compound & symmetry & system & method & remark & defect formation energy [eV] \\
\hline
Ru$_{3}$CuAl$_{4}$ & P4/mmm & neutral O interstitial (O$_{i}$), 32-atom cell, from the pure elements & MACE-MPA-0 (machine-learned potential) & - & -0.78 \\
ordered In$_{0.875}$Al$_{0.125}$P$_{0.875}$As$_{0.125}$ & Pm & neutral vacancy on the In sublattice (V$_{In}$) (site 4 of 7), 32-atom cell, from the pure elements & r2SCAN meta-GGA & - & 4.45 \\
Ba2Pd4ZnIn3 & C222 & neutral Pd-on-In antisite (4-fold site), 30-atom cell, from the pure elements & BEEF-vdW & doubtful: it includes the strain energy of another functional's geometry & 0.09 \\
YCo4Ga8 & I4/mmm & neutral H interstitial, 26-atom cell, from the pure elements & PET-OMat-S (machine-learned potential) & - & 0.17 \\